When CaO₆Pb₂Sr (P4/mmm, tetragonal) is calculated with DFT (PBE), the density is 6.819 g/cm³, the mean distance to the nearest neighbour is 2.309 Å, the lattice constant a is 6.035 Å, the lattice constant c is 4.266 Å and the mean distance from the Pb site to its 6 nearest neighbours is 2.134 Å.
When Fe₂Si (P6₃/mmc, hexagonal) is calculated with DFT-LDA (remark: doubtful: the average over energy may be far from the value at the Fermi level itself, and can even change the other way), the density of states within about 0.2 eV of the Fermi level is 1.337 states/eV per atom and the spin polarisation near the Fermi level is -31.54 %.
When Mg₅Se₆Zn (P4/mmm, tetragonal) is calculated with DFT (PBEsol), the volume is 19.9 Å³ per atom.
We ran r2SCAN+rVV10 on BaO₄W (I4₁/a, tetragonal) (at 6 GPa) and found that its mean electron mass is 1.68 electron masses.
We ran AM05 on AgCoCu₂ (Pmm2, orthorhombic) and found that its density of states within about 0.2 eV of the Fermi level is 0.895 states/eV per atom, its mean Fermi velocity is 2.908 10⁵ m/s, its spin polarisation near the Fermi level is -62.09 % and its largest spin moment on one atom is 1.513 μB.
We ran DFT (PBE) on ordered AlP₀.₂₅Sb₀.₇₅ (Pmm2, orthorhombic) (+1% biaxial strain in the (001) plane) and found that its computed band gap is 0.65 eV.
We ran HSE06@PBE on Ge₂Si (P3m1, trigonal) and found that its computed smallest direct gap is 1.355 eV.
When CoNi₂Si₆ (P3̄m1, trigonal) (-1.5% biaxial strain in the (0001) plane) is calculated with DFT (PBEsol), the lattice constant a is 3.708 Å, the lattice constant c is 9.414 Å, the density is 5.109 g/cm³, the mean distance to the nearest neighbour is 2.278 Å, the shortest distance from Co to its first shell of neighbours is 2.271 Å and the longest distance from Co to its first shell of neighbours is 2.275 Å.